Simulation summary

An In atom (bonded to 5 O; 3.42 Å from the defect) at an O vacancy (charge +2; the missing O was bonded to 1 In, 1 Ga and 1 Zn; nearest metals Zn at 2.3 Å, In at 2.6 Å, Ga at 2.7 Å, Zn at 3.2 Å and In at 3.4 Å) in am-InGaZnO4 was studied in HSE06 on r²SCAN geometries (remark: such values missed their lab check, which had only other elements; a learned potential made the glass), where its ¹¹⁵In NMR quadrupolar coupling parameter C_Q equals 256 MHz.